We ran WC on SrHOBr [P63mc, No. 186] and found that its harmonic average of the effective mass of holes over crystal directions is 1.257 m₀.
When zinc-blende InP [F-43m] (+2.4% shear strain between [110] and [001]) is calculated with PBEsol, the strain energy E_s is 1.969 meV/atom and the shear stress τ is 1.040 GPa.
When Si5CGe4 [I-4m2, No. 119] is calculated with rMS-RPBEl, the cell volume per atom is 18.9 Å^3/atom.
When Al3IrHf2 [R-3m, No. 166] is calculated with LDA, the theoretical VBM–CBM gap is 0.00 eV.
When Pd2SrSiAs [I4mm, No. 107] is calculated with HSE12, the D(E) averaged from about 0.2 eV below to about 0.2 eV above E_F is 0.316 states/eV per atom, the Voigt–Reuss–Hill shear modulus is 48.60 GPa, the Young's modulus (Voigt–Reuss–Hill average) is 125.8 GPa, the C11 is 173.3 GPa, the C12 is 48.29 GPa and the C13 is 78.03 GPa.
When Cd7HgS8 [P3m1] is calculated with GLLB-SC, the theoretical VBM–CBM gap is 1.72 eV.
We ran r2SCAN on Au2RbCs3Sb2 [Pm, No. 6] and found that its cell parameter a is 6.688 angstrom, its unit-cell parameter b is 7.247 angstrom, its c is 7.363 angstrom, its mass density is 5.596 g/cm^3, its average nearest-neighbor distance ⟨d_NN⟩ is 3.168 angstrom and its angle between the a and c axes of the conventional cell is 111.1 deg.
When corundum V2O3 [R-3c] is calculated with mBEEF, the magnetic moment per atom is 0.80 Bohr magnetons per atom.
We ran LAK on Zn2Ti3Si [P4/mmm, No. 123] and found that its E_form is -0.27 eV/atom.
We ran PBEsol on Ga2InBSb4 [Pm, No. 6] (+3% biaxial strain in the (001) plane) (remark: without LO-TO splitting) and found that its top zone-centre optical mode is 478 cm⁻¹.
When CdSe [R3m] (-1% uniaxial strain along [1-100]) is calculated with HSE06, the theoretical VBM–CBM gap is 1.50 eV. As measured, unstrained CdSe (wurtzite, P63mc) has a band gap of 1.73 eV (at Γ).
When GaCu5 [Cmmm, No. 65] is calculated with PET-OMat-S (machine-learned potential), the cell volume per atom is 12.3 Å^3/atom.
When Hf3C2N [P-3m1] is calculated with PBEsol, the lowest zone-center optical phonon frequency (negative if imaginary) is 104.4 cm⁻¹.
When WMo5Nb2Ta4 [I4/mmm, No. 139] is calculated with r2SCAN, the D(E) averaged from about 0.4 eV below to about 0.4 eV above E_F is 0.720 states/eV per atom, the largest normal-mode wavenumber at the simulation cell's Brillouin-zone center is 253.8 cm⁻¹ and the excess enthalpy over a mechanical mixture of P4/mmm Ta2NbMo3 and P4/mmm Ta2NbW3 is 0.079 meV/atom.
We ran PBEsol on MoHf2 [P-3m1, No. 164] and found that its in-plane ρλ product is 10.26 10⁻¹⁶ Ω m², its ρλ figure of merit for c-axis transport is 8.979 10⁻¹⁶ Ω m², its ν_H is 0.377, its isotropic aggregate V_P is 3.870 km s⁻¹, its transverse acoustic velocity v_T in polycrystalline form is 1.723 km s⁻¹ and its Debye characteristic temperature from elastic data is 217.4 K.
We ran GLLB-SC on chalcopyrite ZnSiSb2 (+0.5% biaxial strain in the (100) plane) and found that its theoretical VBM–CBM gap is 0.97 eV.
When AlInSc2N4 [Cmmm, No. 65] is calculated with r2SCAN (remark: doubtful), the average electron effective mass is 0.34 m₀.
We ran PBEsol on Mg3Sc2La [P4/mmm, No. 123] and found that its bulk modulus is 45 GPa.
When Y2LaNC2 [P-3m1, No. 164] (+2% biaxial strain in the (0001) plane, other dimensions held) is calculated with r2SCAN, the average nearest-neighbor distance ⟨d_NN⟩ is 2.586 angstrom, the shortest Y nearest-neighbour distance is 2.534 angstrom and the distance from Y to its farthest first-shell neighbor is 2.605 angstrom.
We ran PBEsol on Hg2BeSTe2 [P63mc, No. 186] and found that its bulk modulus is 50 GPa.
We ran HSE06 on AlCuIr2 [Fm-3m, No. 225] and found that its D(E) averaged from about 0.2 eV below to about 0.2 eV above E_F is 0.508 states/eV per atom and its average v_F is 7.103 10⁵ m/s.
When Co4Al3Si4 [I-43m, No. 217] is calculated with HSE06, the D(E) averaged from about 0.4 eV below to about 0.4 eV above E_F is 0.222 states/eV per atom.
We ran evGW0@r²SCAN on Cd2BeTe3 [P3m1, No. 156] (-2.4% biaxial strain in the (0001) plane) and found that its theoretical smallest direct gap is 1.999 eV.
We ran PBEsol on ZrSc2Mg2 [I4/mmm, No. 139] and found that its bulk modulus is 55 GPa.
We ran HSE06 on Ca3SeC3 [Cmmm, No. 65] (+0.5% uniaxial strain along [010]) (remark: without LO-TO splitting) and found that its top zone-centre optical mode is 1682 cm⁻¹.
We ran PBEsol on Ni6BSi2 [P-62m, No. 189] and found that its theoretical VBM–CBM gap is 0.00 eV.
When Sc3LaO6 [R-3, No. 148] is calculated with LDA, the average electron effective mass is 1.55 m₀.
We ran PET-OMat-S (machine-learned potential) on Al6PAs5 [P-4m2, No. 115] (at 3 GPa) and found that its cell volume per atom is 22.2 Å^3/atom.
When CdZn3S4 [Pmm2] is calculated with r2SCAN, the cell volume per atom is 20.9 Å^3/atom.
When Al6Si5 [R-3c, No. 167] (on the lattice of Al6Ge5) is calculated with PBEsol (remark: without LO-TO splitting), the top zone-centre optical mode is 401 cm⁻¹.
We ran rVV10 on TiMo3Se2Te6 [P3m1] (+2% uniaxial strain along [1-100], other dimensions held) and found that its theoretical VBM–CBM gap is 0.00 eV.
When GaCo2Y3 [P4/mmm, No. 123] (-1.5% biaxial strain in the (001) plane) is calculated with PBEsol (remark: without LO-TO splitting), the top zone-centre optical mode is 200 cm⁻¹.